ordered AlAs0.4P0.6 [R3m], under biaxial strain of +1.5% in the (0001) plane, other dimensions fixed
functional: GFN1-xTB (tight binding)
strain energy: 4.822 meV per atom
half-trace of the in-plane stress tensor (compression negative): 2.302 GPa

Au (gold) [Fm-3m], +3% uniaxial strain parallel to [001]
functional: PET-MAD-S 1.6 (machine-learned potential)
strain energy: 2.767 meV per atom
uniaxial stress σ (positive in tension): 1.653 GPa

L12 Mn3Ge, ε_biax = -2% in the (001) plane
functional: PET-OMat-S (machine-learned potential)
strain energy: 4.856 meV per atom
half-trace of the in-plane stress tensor (compression negative): -3.400 GPa

delafossite YCuO2 [R-3m], +1% biaxial strain in the (11-20) plane
functional: vdW-DF3-opt1
strain energy: 2.079 meV per atom
half-trace of the in-plane stress tensor (compression negative): 2.577 GPa

PdAl [P213], -1% biaxial strain in the (001) plane
functional: PET-MAD-S 1.6 (machine-learned potential)
strain energy: 2.389 meV per atom
half-trace of the in-plane stress tensor (compression negative): -2.687 GPa

Th2NAsO [P3m1], ε_biax = +1% in the (0001) plane
functional: r2SCAN
strain energy: 2.920 meV per atom
half-trace of the in-plane stress tensor (compression negative): 2.290 GPa

wurtzite boron phosphide, -0.8% uniaxial strain parallel to [11-20]
functional: GFN1-xTB (tight binding)
strain energy: 0.831 meV per atom
uniaxial stress σ (positive in tension): -2.800 GPa

zinc-blende ZnS, +6.75% [110]/[001] shear strain
functional: LDA
strain energy: 13.70 meV per atom
τ: 3.499 GPa

ScRhZn4 [F-43m], +2.4% uniaxial strain parallel to [001]
functional: BLYP
strain energy: 5.165 meV per atom
uniaxial stress σ (positive in tension): 3.962 GPa

tetradymite-type Bi2Te2Se [R-3m], +1.5% uniaxial strain along [1-100]
functional: rVV10
strain energy: 1.180 meV per atom
uniaxial stress σ (positive in tension): 0.738 GPa

Fe4HfSi3 [P4/mmm], -3% biaxial strain in the (001) plane
functional: r2SCAN
strain energy: 32.32 meV per atom
half-trace of the in-plane stress tensor (compression negative): -15.04 GPa

L12-ordered Au3Cu, +1.2% [110]/[001] shear strain
functional: WC
strain energy: 0.264 meV per atom
τ: 0.505 GPa

Mg6TiO8 [Fm-3m], +0.75% uniaxial strain along [001]
functional: PBEsol
strain energy: 0.313 meV per atom
uniaxial stress σ (positive in tension): 1.500 GPa

monoclinic Ba2BiTaO6, uniaxial ε_[001] = +2%, ε⊥ = 0
functional: r2SCAN
strain energy: 4.545 meV per atom
uniaxial stress σ (positive in tension): 4.531 GPa

Ag3AsO4 [P-43n], +3% biaxial strain in the (001) plane, other dimensions held
functional: r2SCAN
strain energy: 13.46 meV per atom
half-trace of the in-plane stress tensor (compression negative): 4.434 GPa

InAlPAs [Pmm2], uniaxial ε_[001] = +1.5%, ε⊥ = 0
functional: LDA
strain energy: 1.594 meV per atom
uniaxial stress σ (positive in tension): 1.509 GPa

face-centered cubic palladium, -1.6% uniaxial strain parallel to [111]
functional: EAM (force field)
strain energy: 2.087 meV per atom
uniaxial stress σ (positive in tension): -2.823 GPa

Cs2PbCl2At2 [I4/mmm], +2% uniaxial strain along [110]
functional: r2SCAN
strain energy: 1.249 meV per atom
uniaxial stress σ (positive in tension): 0.434 GPa

WO3 [Pbcn], -1% uniaxial strain along [100]
functional: CHGNet 0.3.0 (machine-learned potential)
strain energy: 0.704 meV per atom
uniaxial stress σ (positive in tension): -1.444 GPa

Pd3Au [I4/mmm], ε_biax = -2.25% in the (100) plane
functional: EAM (force field)
strain energy: 6.730 meV per atom
half-trace of the in-plane stress tensor (compression negative): -3.337 GPa

InVO4 (indium vanadate) [Cmcm], +0.8% uniaxial strain parallel to [100]
functional: r2SCAN
strain energy: 0.409 meV per atom
uniaxial stress σ (positive in tension): 1.212 GPa

H4SnP2F2 [C2/m], ε_biax = -3% in the (001) plane
functional: LDA
strain energy: 6.711 meV per atom
half-trace of the in-plane stress tensor (compression negative): -2.670 GPa

tetragonal hafnia, ε_biax = -1.2% in the (001) plane
functional: PET-OMAD-S (machine-learned potential)
strain energy: 5.692 meV per atom
half-trace of the in-plane stress tensor (compression negative): -7.176 GPa

ScZrRuCo [P4mm], ε_biax = -1.2% in the (100) plane
functional: PET-OMat-S (machine-learned potential)
strain energy: 4.180 meV per atom
half-trace of the in-plane stress tensor (compression negative): -3.466 GPa

Al4N3P [Cm], +2.25% [010]/[100] shear strain
functional: r2SCAN
strain energy: 1.822 meV per atom
τ: 2.059 GPa

Zn6S5Te [Cm], -1% uniaxial strain parallel to [010]
functional: PET-OMat-S (machine-learned potential)
strain energy: 0.508 meV per atom
uniaxial stress σ (positive in tension): -0.794 GPa

In2Ti2O7 [C2/m], ε_biax = -1% in the (001) plane
functional: r2SCAN
strain energy: 1.865 meV per atom
half-trace of the in-plane stress tensor (compression negative): -2.198 GPa

MgCdPd3Si [R3m], -1.6% uniaxial strain parallel to [1-100]
functional: MACE-MPA-0 (machine-learned potential)
strain energy: 1.787 meV per atom
uniaxial stress σ (positive in tension): -2.175 GPa

LiLa2CuO2S2 [P-4m2], -1.6% biaxial strain in the (100) plane
functional: PBEsol
strain energy: 4.549 meV per atom
half-trace of the in-plane stress tensor (compression negative): -2.828 GPa

tetragonal zinc diphosphide, uniaxial ε_[001] = -2.25%, ε⊥ = 0
functional: PET-OMat-S (machine-learned potential)
strain energy: 3.779 meV per atom
uniaxial stress σ (positive in tension): -2.697 GPa

TeO2 (tellurium dioxide) [C2], ε_biax = +3% in the (100) plane
functional: PET-OMAD-S+D3(BJ) (machine-learned potential)
remark: doubtful: it relaxed to a cell whose proportions differ from the given one's by over 8%
strain energy: 6.219 meV per atom
half-trace of the in-plane stress tensor (compression negative): 2.255 GPa

Hf2Ge [I4/mcm], uniaxial ε_[100] = +4.5%, ε⊥ = 0
functional: r2SCAN+SOC
strain energy: 29.72 meV per atom
uniaxial stress σ (positive in tension): 10.57 GPa